First-principles data

When LaRhPd2Ga4 (space group R-3m) is calculated with r²SCAN, the La 5d PDOS at EF (states/eV/La atom) is 0.54, the La 4f PDOS at EF (states/eV/La atom) is 0.11, the Rh 4d PDOS at EF (states/eV/Rh atom) is 0.38, the Pd 4d PDOS at EF (states/eV/Pd atom) is 0.18, the Ga 4s PDOS at EF (states/eV/Ga atom) is 0.047 and the Ga 4p PDOS at EF (states/eV/Ga atom) is 0.23.
When Li3Pu2ZrS6 (space group C2/m) is calculated with r²SCAN, the magnitude of the Pu spin magnetic moment with spin-orbit coupling is 4.65 Bohr magnetons, the magnitude of the Zr spin magnetic moment with spin-orbit coupling is 0.29 Bohr magnetons and the net spin moment with SOC is 10.69 μB per formula unit.
We ran r²SCAN+U on RaCo2(PO4)2 (space group R-3) and found that its hole effective mass in the ab plane is 5.0 m₀.
We ran HSE06 on Pb2ZnTeO6 (space group C2/m) and found that its calculated minimum direct band gap is 3.50 eV, its calculated electronic band gap Eg with SOC included is 2.82 eV and its calculated lowest direct bandgap including spin-orbit interaction is 3.50 eV.